DFT results

r2SCAN meta-GGA run on RbGe3TaO9 [P-6c2, hexagonal] finished: bulk modulus = 73 GPa
r²SCAN+rVV10 run on stannite Cu2CdSnTe4 finished: bulk modulus = 52 GPa
r2SCAN meta-GGA run on PrCuSi [P63/mmc] finished: bulk modulus = 92 GPa
r²SCAN+rVV10 run on RbHgSbSe3 [P2_1/c, monoclinic] finished: bulk modulus = 19 GPa
r2SCAN meta-GGA run on BaSr3In3 [R-3m, rhombohedral] finished: bulk modulus = 24 GPa
r2SCAN meta-GGA run on Nb4BC2 [Cmcm, orthorhombic] finished: bulk modulus = 261 GPa
r2SCAN meta-GGA run on Y2FeAl4Ge2 [I4/mmm, tetragonal] finished: bulk modulus = 92 GPa
r2SCAN meta-GGA run on Nb2Co4P3 [P-62m, hexagonal] finished: bulk modulus = 245 GPa
r2SCAN meta-GGA run on SrAl2Sb2O7 [R32, rhombohedral] finished: bulk modulus = 65 GPa
r2SCAN meta-GGA run on Ba2DyBiO6 [Fm-3m, cubic] finished: bulk modulus = 131 GPa
r²SCAN+rVV10 run on Sc4BiSbTe2 [P2/m] finished: bulk modulus = 68 GPa
r2SCAN meta-GGA run on Y3Zn9In2 [Immm, orthorhombic] finished: bulk modulus = 79 GPa
r2SCAN meta-GGA run on zinc selenite [Pnma, orthorhombic] finished: bulk modulus = 94 GPa
r2SCAN meta-GGA run on Zr2BiP [R3m, rhombohedral] finished: bulk modulus = 112 GPa
r2SCAN meta-GGA run on ZrPd9Ga2 [P4/mmm] finished: bulk modulus = 176 GPa
r²SCAN+U run on Co(VO)2(PO4)2·4H2O [P-1, triclinic] finished: bulk modulus = 80 GPa